formula	space group	case	theory	remark	result
carbon at the Σ3 (112)[1-10] symmetric tilt grain boundary in fcc copper	-	A = 0.63 nm² per solute	RPBE	only its sign in r2SCAN was checked against measurements	solute-induced change in the work of separation per solute atom in the Rice-Wang model, lowest-energy site on either fracture surface (negative = embrittling) -0.19 eV
Si2H6 adsorbed on the Ir(111) surface precovered with 13.6 × 10^14 F atoms/cm²	-	in-plane cell area 1.03 nm²	rev-vdW-DF2	an adsorbed state may be short-lived; it may split as it lands	d_min(H–Ir), adsorbate H to surface Ir 1.72 Å; maximum Si–H bond distance in the adsorbate 1.62 Å; Si–Si bond distance in the adsorbate 2.35 Å
C	P63/mmc, #194	graphite-type structure, (0001)[2-1-10] shear, all other stress components relaxed	r²SCAN+rVV10	this method missed its lab check; so low a stress is rough, and there may be a later peak	ideal shear strength (ISS) taken as the first peak in true stress 0.29 GPa; ideal-strength-to-shear-modulus ratio 0.064
the gas-phase reaction SiMe2(NMe2)2 + NH3 → SiMe(NH2)(NMe2)2 + CH4	-	-	r²SCAN-D4//PBE0-D3(BJ)	-	enthalpy of reaction at 298 K -67.6 kJ mol⁻¹